Calculated properties

Within r2SCAN+rVV10, a shorted capacitor of wurtzite Al0.67Sc0.33N (0001) between Mo(110) electrodes (8 cation planes thick, ordered alloy with zigzag chains of the rarer cation, bcc Mo strained to fit the film, abrupt single-domain model, with Hf in place of all the outermost cations at its top interface, polarized toward the top interface, planes counted from the interface that the polarization points away from) (remark: not checked against measurements) is found to have a Fermi-level density of states of cation layer 1 of 0.041 per eV per cation, a Fermi-level density of states of cation layer 2 of 0.0049 per eV per cation, a Fermi-level density of states of cation layer 3 of 0.00063 per eV per cation, a Fermi-level density of states of cation layer 4 of 0.00011 per eV per cation, a Fermi-level density of states of cation layer 5 of 0.00020 per eV per cation and a Fermi-level density of states of cation layer 6 of 0.0014 per eV per cation.
the short-circuited CoSi₂/o-Hf₀.₅Zr₀.₅O₂/CoSi₂ heterostructure (polar Pca2_1 phase, Si-terminated electrodes, all layers (001)-oriented) (8 cation planes thick, ordered alloy, fluorite-type CoSi2 strained to fit the film, abrupt single-domain model, polarization counted from cubic fluorite, with 1/2 N added for each outermost cation at its top interface, polarized toward the top interface, planes counted from the interface that the polarization points away from) was studied in r2SCAN+rVV10 (remark: not checked against measurements; the electrode is strained by up to 5.1%), where its Fermi-level density of states of cation layer 1 equals 0.057 per eV per cation, its Fermi-level density of states of cation layer 2 equals 0.0068 per eV per cation, its Fermi-level density of states of cation layer 3 equals 0.00027 per eV per cation, its Fermi-level density of states of cation layer 4 equals 2e-05 per eV per cation, its Fermi-level density of states of cation layer 5 equals 1.5e-05 per eV per cation and its Fermi-level density of states of cation layer 6 equals 0.00015 per eV per cation.